Simulation summary

DFT-r2SCAN run on ZrTiC (#12) finished: ρ_calc = 5.49 g/cm3, energy relative to competing phases = 49 meV per atom, cohesive energy = 6.70 eV/atom, density of states at the Fermi level = 0.64 per eV per atom
r2SCAN+rVV10 with HSE06 band edges run on KLaO2(0001)/MgH2(110) finished: barrier height for holes going from KLaO2 to MgH2 = 4.10 eV, barrier height for electrons going from MgH2 to KLaO2 = 4.35 eV
r2SCAN+rVV10 with HSE06 band edges run on Mo5Si3(110)/Ba2ZnSb2(010) (remark: this method failed a lab check: a barrier's change between two metals on one substrate) finished: electron barrier height = 0.129 eV, hole barrier height = 0.486 eV
r2SCAN+rVV10 run on P4/mmm CoPt(100) on Fd-3m C(100) (remark: this method failed a lab check: work of separation) finished: interfacial work of separation = 3.62 J/m2
r2SCAN+rVV10 with HSE06 band edges run on ZrSe2(0001)/GeSe(100) finished: barrier height for holes going from ZrSe2 to GeSe = -0.674 eV, barrier height for electrons going from GeSe to ZrSe2 = -1.16 eV
r2SCAN+rVV10 run on Rh(001) on TiN(001) (rock salt structure) finished: interfacial work of separation = 3.36 J/m2, W_adh (upper limit 2 × metal surface energy) = 3.36 J/m2, contact angle θ = 84.7 degrees, interface spacing = 2.02 Å
r2SCAN+rVV10 run on fcc Co(110)/La2SiO5(100) stack finished: smallest cross-interface atomic separation = 2.01 Å, interface dipole = 2.59 eV
r2SCAN+rVV10 with HSE06 band edges run on XeIF7(001)/AlGa3N4(010) [wurtzite (11-20)] finished: barrier height for holes going from XeIF7 to AlGa3N4 = -3.29 eV, barrier height for electrons going from AlGa3N4 to XeIF7 = -2.33 eV